Q: What does GGA-PBEsol give for Pd3Ca2Ge in R-3m, no. 166 (r2SCAN-relaxed structure)?
A: The Sharvin conductance per unit area through the (0001) plane is 0.495 ×10¹⁵ S/m², the Sharvin conductance per unit area through the (10-10) plane is 0.315 ×10¹⁵ S/m², the Sharvin conductance per unit area through the (11-20) plane is 0.317 ×10¹⁵ S/m² and the Sharvin conductance per unit area through the (10-11) plane is 0.337 ×10¹⁵ S/m².

Task: estimate the LAK result for PbMg2 in Pnma, no. 62 (r2SCAN-relaxed structure, b < a < c).
Answer: Sharvin conductance per unit area through the (111) plane 0.316 ×10¹⁵ S/m²

Q: What does GGA-PBEsol give for Y2Cu2In in P4/mbm (r2SCAN structure)?
A: The Sharvin conductance per unit area through the (001) plane is 0.621 ×10¹⁵ S/m², the Sharvin conductance per unit area through the (100) plane is 0.459 ×10¹⁵ S/m², the Sharvin conductance per unit area through the (110) plane is 0.444 ×10¹⁵ S/m², the Sharvin conductance per unit area through the (101) plane is 0.643 ×10¹⁵ S/m² and the Sharvin conductance per unit area through the (111) plane is 0.631 ×10¹⁵ S/m².

Task: estimate the HSE06 hybrid DFT result for Rh7B3 in P63mc, no. 186 (r2SCAN-relaxed structure).
Answer: Sharvin conductance per unit area through the (0001) plane 0.465 ×10¹⁵ S/m², Sharvin conductance per unit area through the (10-10) plane 0.506 ×10¹⁵ S/m², Sharvin conductance per unit area through the (11-20) plane 0.503 ×10¹⁵ S/m² and Sharvin conductance per unit area through the (10-11) plane 0.514 ×10¹⁵ S/m²

Q: What does LAK give for GaPtSc in Pnma, no. 62 (r2SCAN-relaxed structure, b < a < c)?
A: The Sharvin conductance per unit area through the (111) plane is 0.571 ×10¹⁵ S/m².

Task: estimate the LAK result for LiRh3 in Imm2 (r2SCAN structure, axes a < c < b).
Answer: Sharvin conductance per unit area through the (001) plane 1.06 ×10¹⁵ S/m², Sharvin conductance per unit area through the (100) plane 1.40 ×10¹⁵ S/m², Sharvin conductance per unit area through the (010) plane 0.766 ×10¹⁵ S/m², Sharvin conductance per unit area through the (110) plane 1.38 ×10¹⁵ S/m², Sharvin conductance per unit area through the (101) plane 1.33 ×10¹⁵ S/m² and Sharvin conductance per unit area through the (011) plane 1.04 ×10¹⁵ S/m²

Q: What does r2SCAN meta-GGA give for fluorite-type CoSi2 in Fm-3m (remark: not checked against measurements)?
A: The Sharvin conductance per unit area through the (001) plane is 0.790 ×10¹⁵ S/m², the Sharvin conductance per unit area through the (110) plane is 0.799 ×10¹⁵ S/m², the Sharvin conductance per unit area through the (111) plane is 0.826 ×10¹⁵ S/m² and the orientation-averaged ballistic conductance per unit area is 0.804 ×10¹⁵ S/m².

Task: estimate the HSE06 hybrid DFT result for Sn3Ba in P63/mmc, no. 194 (r2SCAN-relaxed structure).
Answer: Sharvin conductance per unit area through the (0001) plane 0.646 ×10¹⁵ S/m², Sharvin conductance per unit area through the (10-10) plane 0.188 ×10¹⁵ S/m², Sharvin conductance per unit area through the (11-20) plane 0.191 ×10¹⁵ S/m² and Sharvin conductance per unit area through the (10-11) plane 0.512 ×10¹⁵ S/m²